Computed values

Crystal	Space group	Functional	Magnetic moment per atom [Bohr magnetons per atom]
PdCo₂Hf₂	P4/mbm	r2SCAN	0.0
InMg₄La₅	P4/mmm	r2SCAN	0.0
Na3TcCl8	C222	r2SCAN+rVV10	0.2
Ga₂Zn₂SrBa₂	R3̄m	r2SCAN+rVV10	0.0